Q: What does LDA give for Sc3FeC4 [Immm]?
A: The magnetic moment per atom is 0.05 Bohr magnetons per atom.

Task: estimate the PBEsol result for SnWO5 [I4mm] (at 8 GPa).
Answer: a-axis lattice constant 5.256 Å, unit-cell parameter c 8.740 Å, crystal density 5.261 g/cm³, mean NN distance 1.827 Å, minimum first-shell distance around Sn 1.942 Å and longest Sn bond length in the first coordination shell 1.956 Å

Task: estimate the PBE result for a freestanding sheet of BiSbSeTe2 (+1.5% biaxial strain in its plane) (remark: doubtful).
Answer: CBM depth below vacuum 4.80 eV

Task: estimate the PBE result for a sheet of WSe2 (on the lattice of WS2).
Answer: valence band maximum below the vacuum level 4.94 eV

Task: estimate the LDA result for GaAl3P3As [R3m] (+2.4% uniaxial strain along [0001]).
Answer: a-axis lattice constant 3.857 Å, unit-cell parameter c 38.91 Å, crystal density 3.165 g/cm³, mean NN distance 2.376 Å, minimum first-shell distance around Al 2.370 Å and longest Al bond length in the first coordination shell 2.472 Å

Task: estimate the PBEsol result for AuAg8In2Sb [Amm2] (+0.8% biaxial strain in the (001) plane).
Answer: mean density of states in a window of roughly ±0.4 eV centred on E_F 0.292 states/eV per atom, total energy per atom referenced to zero strain 0.829 meV/atom and direction-averaged in-plane stress σ_ip (positive for tension) 0.888 GPa

Task: estimate the PBE result for Rb4Cd2CS2 [P4/mmm].
Answer: atomic volume 31.5 Å³ per atom

Q: What does B3PW91 give for 2H-tungsten ditelluride?
A: The calculated electronic band gap is 1.72 eV.
Experimentally, WTe2 (1T', 6-layer polytype) has a band gap of 0.06 eV (quantum spin Hall monolayer on bilayer graphene/6H-SiC, scanning tunneling spectroscopy).

Task: estimate the PET-MAD-S 1.6 (machine-learned potential) result for Li3In [I4/mmm].
Answer: E_form -0.29 eV/atom

Task: estimate the LDA result for Hf3ZrS6Se2 [Pm] (+4.5% biaxial strain in the (001) plane, other dimensions held).
Answer: direction-averaged hole mass m_h (harmonic mean) 0.603 mₑ, total energy per atom referenced to zero strain 44.32 meV/atom and direction-averaged in-plane stress σ_ip (positive for tension) 6.812 GPa

Task: estimate the r2SCAN result for Pt [Fm-3m].
Answer: mean density of states in a window of roughly ±0.2 eV centred on E_F 1.760 states/eV per atom, average electron speed at the Fermi level 4.318 10⁵ m/s, polycrystalline shear modulus in the Voigt-Reuss-Hill approximation 53.57 GPa, Young's modulus (Voigt–Reuss–Hill average) 150.8 GPa, second-order elastic constant C11 331.5 GPa and second-order elastic constant C12 242.6 GPa
In experiments on it, the shear modulus is 61 GPa (fcc, commercial purity), the Young's modulus is 170 GPa (fcc, 293 K), the C11 is 346.7 GPa (single crystal, 300 K) and the C12 is 251 GPa (cubic, single crystal, 298 K).

Task: estimate the PET-MAD-S 1.6 (machine-learned potential) result for ZrTaNbN3 [C2/c].
Answer: atomic volume 11.3 Å³ per atom